First-principles data

According to HSE06 on r2SCAN geometries, an In atom (bonded to 4 O and 1 H; to 5 O without the defect; 1.83 Å from the defect) at an O vacancy holding one H (charge +1; as H on metal; the missing O was bonded to 2 In and 2 Zn; nearest metals Zn at 1.7 Å, In at 2.3 Å, Zn at 2.4 Å, In at 2.8 Å and Zn at 4.3 Å) in amorphous InGaZnO4 of low density (5.24 g/cm³) (remark: such values missed their lab check, which had only other elements; a learned potential made the glass; includes a lasting rearrangement of the glass) has a quadrupole coupling constant C_Q of ¹¹⁵In of -177 MHz.